Compound, Space group, System, Theory, Remark, Result
HfB2, P6/mmm, Rh on B's site, PBEsol on r2SCAN geometries, not checked against measurements; may not be converged with the cell's size, solution energy (against bulk Rh and bulk B) 4.56 eV
Ni3Al, Pm-3m, "P at a vacancy trap on the Al sublattice, P coordination: 12 Ni, incl. E_f(V_Al) vs. elemental Al, P source: PH3, H2 released", r2SCAN+rVV10 on rescaled r2SCAN geometries, "not checked against measurements; run without spin, though r2SCAN would give the crystal moments", solution energy (without zero-point energy) 0.31 eV; solution energy (with zero-point energy from r2SCAN) 0.10 eV
Pd2Si, P-62m, "Cl at a vacancy trap on the Si sublattice, symmetry-distinct Si site of lowest energy, Cl–Pd coordination number 9, vacancy creation included, Cl2 gas and elemental Si as reservoirs", PBEsol on rescaled r2SCAN geometries, not checked against measurements, solution energy (without zero-point energy) 2.68 eV; solution energy (with zero-point energy from r2SCAN) 2.70 eV
NiSi2, Fm-3m, "Bi(Ni), element-rich limits at μi = μi(pure element) or where a vacancy formation energy reaches zero, other compounds neglected", optB86b-vdW on r2SCAN geometries, not checked against measurements, "solution energy (Ni-rich, Bi from bulk Bi) 6.65 eV; solution energy (Si-rich, Bi from bulk Bi) 5.67 eV"
an extra Au atom in hydrogenated amorphous silicon carbonitride (SiCN:H) with 39% H, -, "charge 0, mean over cells' lowest sites", DD-PBE0 on r2SCAN geometries, not checked against measurements; the glass is a bond-switching model; charge or spin leaves the guest in some cells, solution energy (against a free Au atom) -0.91 eV
Ta4N5, I4/m, "Be on N's site, the lowest of the inequivalent sites", RPBE on r2SCAN geometries, not checked against measurements, solution energy (against bulk Be and N2) 2.73 eV
TiTaN2, I41/amd, "Pt on N's site, an ordered alloy", PBEsol on r2SCAN geometries, not checked against measurements, solution energy (against bulk Pt and N2) 6.21 eV
Ni2Si, Pnma, "Bi(Ni), most stable of the symmetry-inequivalent sites", DFT-r2SCAN, not checked against measurements, solution energy (against bulk Bi and bulk Ni) 5.91 eV
Ru2Al3, I4/mmm, "Ag on Ru's site, rich limits set by the pure elements or spontaneous vacancies, ignoring other compounds", DFT-r2SCAN, not checked against measurements, "solution energy (Ru-rich, Ag from bulk Ag) 1.60 eV; solution energy (Al-rich, Ag from bulk Ag) -0.31 eV"
ZrSi2, Cmcm, "Pd(Si), lowest of the nonequivalent sites, elemental-reference or zero-vacancy-energy bounds for the rich limits, equilibrium with other compounds disregarded", PBEsol on r2SCAN geometries, not checked against measurements, "solution energy (Zr-rich, Pd from bulk Pd) -1.66 eV; solution energy (Si-rich, Pd from bulk Pd) -0.52 eV"
Al, Fm-3m, "S(i), most stable position, S coordination: 4 Al, S source: S2(g)", PBEsol on rescaled r2SCAN geometries, not checked against measurements, solution energy (without zero-point energy) 0.81 eV; solution energy (with zero-point energy from r2SCAN) 0.85 eV
Mo3Si, Pm-3n, "Os(Si), element-rich limits at μi = μi(pure element) or where a vacancy formation energy reaches zero, other compounds neglected", RPBE on r2SCAN geometries, not checked against measurements, "solution energy (Mo-rich, Os from bulk Os) 0.47 eV; solution energy (Si-rich, Os from bulk Os) 1.69 eV"